{"formula": "Ti(OiPr)4 adsorbed on hydroxylated bixbyite Y2O3(111), with 3.1 bridging OH per nm²", "case": "molecular adsorbate, areal density 0.52 nm⁻²", "xc": "r²SCAN+rVV10", "shortest bond from adsorbate O to surface Y [Å]": 2.42, "shortest bond from adsorbate Ti to surface O [Å]": 1.90, "largest change in Ti-O bond length on adsorption [Å]": 0.130, "largest change in C-O bond length on adsorption [Å]": 0.022}